Compound, Space group, Case, Functional, Density of electronic states g(E) within roughly 0.4 eV on either side of the Fermi level [states/eV per atom], Total energy per atom referenced to zero strain [meV/atom], Mean in-plane stress σ∥ (positive = tensile) [GPa]
hexagonal MoGa₂, P6₂22, +0.75% (0001) biaxial strain, r2SCAN meta-GGA, 0.381, 1.896, 2.458